Computed values

## BaNi2Si2 [Cmcm]
r2SCAN results
E_f: -0.6 eV atom⁻¹